We ran r2SCAN + T-matrix on N in an interstitial position in 4H-SiC (4H polytype, neutral, 1 unpaired electron) (remark: not checked against measurements; leaves out scattering by the defect's spin or reorientation) and found that its phonon-scattering resonance frequency f$_{res}$ is 6.5 THz.